First-principles data

HSE06 (relaxed in HSE06) + transition-state theory with r2SCAN prefactors predicts that H interstitial in an amorphous In-Zn mixed oxide (In:Zn = 2:1 by moles of metal) (168-atom sample no. 3) (remark: a learned potential made the glass; the activation energy is too high, to judge by measurements) has a base-10 logarithm of the diffusivity prefactor D_0 in cm²/s in the +1 charge state, 100–400 °C of -1.7. DD-PBE0 + transition-state theory with r2SCAN prefactors predicts that V_O in low-density a-InGaZnO4 (5.24 g/cm³) (168-atom sample no. 6) (remark: a learned potential made the glass; not checked against measurements; corrected for the glass's own relaxation) has a base-10 logarithm of the diffusivity prefactor D_0 in cm²/s in the +2 charge state, 100–400 °C of 0.6. r2SCAN + transition-state theory predicts that H at an interstitial site in amorphous In-Ga-Zn oxide (In:Ga:Zn = 1:1:4 at. ratio) (156-atom sample no. 5) (remark: a learned potential made the glass; the activation energy is too high, to judge by measurements) has a base-10 logarithm of the diffusivity prefactor D_0 in cm²/s in the +1 charge state, 100–400 °C of -1.0. DD-PBE0 + transition-state theory with r2SCAN prefactors predicts that H at an interstitial site in amorphous In-Ga-Zn oxide (In:Ga:Zn = 1:1:2 at. ratio) (162-atom sample no. 8) (remark: a learned potential made the glass; the activation energy is too high, to judge by measurements) has a base-10 logarithm of the diffusivity prefactor D_0 in cm²/s in the +1 charge state, 100–400 °C of -1.9. DD-PBE0 + transition-state theory with r2SCAN prefactors gives interstitial H in amorphous In-Ga-Zn oxide (In:Ga:Zn = 4:1:1) (174-atom sample no. 4) (remark: a learned potential made the glass; the activation energy is too high, to judge by measurements) a base-10 logarithm of the diffusivity prefactor D_0 in cm²/s in the +1 charge state, 100–400 °C of -0.7. DD-PBE0 + transition-state theory with r2SCAN prefactors gives interstitial H in amorphous Ga2O3 (180-atom sample no. 6) (remark: a learned potential made the glass; the activation energy is too high, to judge by measurements) a base-10 logarithm of the diffusivity prefactor D_0 in cm²/s in the +1 charge state, 100–400 °C of -1.3.